Simulation summary

binary-encounter-Bethe (BEB) theory on Hartree-Fock orbitals with an ωB97M-V threshold run on gaseous GeCl2(NEtMe), name: dichloro(ethylmethylamido)germanium (remark: not checked against measurements; its ionization threshold is unsure) finished: peak total electron-impact ionisation cross-section = 19.0 Å², electron ionization (EI) cross-section peak energy = 72 eV
ωB97M-V/SMD//B3LYP-D4 run on the aqueous cleavage of the Si-Ge bond of Si(SiH3)2(OH)-GeH3 (a cluster model of SiGe) by HF, 3 further explicit waters, etchant at 1 mol/L, associative path (remark: this method missed its lab check; the change with temperature is unreliable; ωB97M-V's barriers for Ge and SiGe are far above those from measured etch rates) finished: Gibbs energy of activation at 80 °C taken as the largest increase from the reactants or any preceding minimum = 83.1 kJ mol⁻¹, log10 of the Eyring rate constant per bond (s⁻¹) at 80 °C and 1 M etchant = 0.6
LAK on r²SCAN geometries run on amorphous oxide with a metal composition of In:Ga:Zn = 1:1:4, O atom (bonded to 1 In and 3 Zn; 2.70 Å from the defect) at an O vacancy holding one H (charge -1; as H on metal; the missing O was bonded to 1 Ga and 3 Zn; nearest metals Ga at 1.7 Å, Zn at 2.0 Å, Zn at 2.5 Å, Zn at 2.6 Å and Zn at 3.3 Å) (remark: such values missed their lab check; a learned potential made the glass; it may ionize in a larger cell; metals trap two of the electrons, and in HSE06 such forms are almost never as stable as charge +1; includes a lasting rearrangement of the glass) finished: ¹⁷O C_Q = 4.08 MHz
ωB97X-D3(BJ) run on gaseous Ir(dmae)2, name: bis(2-dimethylaminoethoxo)iridium finished: center-to-ligand Ir-O separation = 1.965 angstrom, center-to-ligand Ir-N separation = 2.092 angstrom, N–Ir–N interatomic angle = 180 deg, smallest N–Ir–O bond angle = 85 deg, maximum N-Ir-O angle = 95 deg, O–Ir–O interatomic angle = 178 deg
PBEsol + defect scattering theory run on RuAl (Pm-3m), In on Al's site (remark: not checked against measurements) finished: residual resistivity per atomic percent in the dilute limit = 0.740 μΩ cm per at.%
HSE run on Au on Pt's site beside a vacancy of Se in free-standing monolayer 1T-PtSe2 (remark: such sites, shapes and spins missed their lab check) finished: d_min(Au–Se) in charge state 0 = 2.49 angstrom, Bader charge of Au for the defect in charge state 0 = 0.15 e, d_min(Au–Se) in charge state -1 = 2.47 angstrom, Bader charge of Au for the defect in charge state -1 = 0.16 e
r²SCAN+rVV10 run on substrate-free TiO2 film (tetragonal rutile, P42/mnm) with (110) orientation and 8 layers of cations, clean surface (remark: not checked against measurements) finished: vertical distance from cation layer 1 to cation layer 2, counted from the surface and averaged over the upper and lower faces = 3.253 angstrom, vertical distance from cation layer 2 to cation layer 3, counted from the surface and averaged over the upper and lower faces = 3.318 angstrom, vertical distance from cation layer 3 to cation layer 4, counted from the surface and averaged over the upper and lower faces = 3.233 angstrom, vertical distance from cation layer 4 to cation layer 5, counted from the surface and averaged over the upper and lower faces = 3.294 angstrom
ωB97X-D3(BJ) run on transition state for formation of Co(SiH3)(CO)3 and CH3CHCH2 from Co(CH2CHCH2)(CO)3 and SiH4 by homogeneous vapor-phase silylation, via the spin-singlet route finished: r(H–C) for the bond being formed = 1.60 angstrom, Mayer bond order of the developing hydrogen–carbon bond = 0.29